DFT results

At the r²SCAN level, ThAgPO [P4/nmm] shows a formation energy of -2.07 eV per atom. At the r²SCAN+rVV10 level, ThTe [Pm-3m] shows a formation energy of -1.28 eV per atom. At the r²SCAN level, Ba2TlTeO6 [Fm-3m] shows a formation energy of -1.97 eV per atom. At the PBE level, Tl2LaBa [Fm-3m] shows a formation energy of -0.35 eV per atom.